Calculated properties

At the DFT (r2SCAN) level, Mg3Sn2O7 in Cmc21 (remark: has imaginary modes) shows a high-frequency dielectric constant of 3.60, a RI of 1.90, a birefringence of 0.018, a sub-bandgap reflectance of 0.096, an electronic polarizability of 14.7 Å³ per formula unit and a largest ωLO among the polar modes of 742 cm⁻¹.
According to r2SCAN with spin–orbit coupling, conduction electrons in TmCuGe in P63/mmc (remark: The undoped crystal's own electrons and holes change the coefficient by 10 μV/K or more up to 10²¹ per cm³ at 300 K, up to 10²¹ at 600 K and up to 10²¹ at 900 K, and the second set's often at heavier doping and lower temperature too. Those values hang on the overlap, and on giving electrons and holes the same relaxation time. r2SCAN can close a real gap. In the DFT code and without spin-orbit coupling, HSE06 gives these bands no gap) has an absolute Seebeck coefficient S(T = 600 K) at doping level N = 1e+18 cm⁻³ of -24 μV K⁻¹, an absolute Seebeck coefficient S(T = 600 K) at doping level N = 1e+19 cm⁻³ of -24 μV K⁻¹, an absolute Seebeck coefficient S(T = 600 K) at doping level N = 1e+20 cm⁻³ of -24 μV K⁻¹ and an absolute Seebeck coefficient S(T = 600 K) at doping level N = 1e+21 cm⁻³ of -28 μV K⁻¹.